First-principles data

## CaVF6 [C2/m]
r²SCAN+U results
electron effective mass along [010]: 9.9 m_e
electron effective mass me* at 9° from c: 12 m_e
electron effective mass at 9° from the normal to the bc plane: 24 m_e

## C16H17NO4 [P2_1, #4]
r²SCAN+rVV10 results
electron effective mass along a: 9.8 m_e
electron effective mass along [010]: 16 m_e

## AgK4Pu3S8 [C2/m, #12]
r²SCAN+rVV10 results
3p-projected electron count per K site in the occupied bands: 6.0
potassium 3p band centre (filled states only, Fermi level at zero): -13.87 eV
4d-projected electron count per Ag site in the occupied bands: 9.9
silver 4d band centre (filled states only, Fermi level at zero): -3.00 eV
6d-projected electron count per Pu site in the occupied bands: 2.3
5f-projected electron count per Pu site in the occupied bands: 5.1

## Ag7Zn5 [C2/m]
r²SCAN results
ρ × λ (worst axis): 12.6 ×10⁻¹⁶ Ω m²